We ran DFT (PBEsol) on Pt substituting for Ru (next to 3 Sb and 6 U) in URuSb (P-62m) (1 in 9) and found that its a-axis lattice constant is 7.273 Å, its unit-cell parameter c is 3.963 Å, its avg. dopant–NN distance (9 neighbors) is 2.935 Å and its relative variation of the volume per atom is 0.826 %. When a neutral barium monovacancy in BaPdAgSb2 (No. 129) (simulation box of 30 atoms) is calculated with HSE06 hybrid DFT, the DOS near E_F (about ±0.4 eV) is 0.364 states/eV per atom.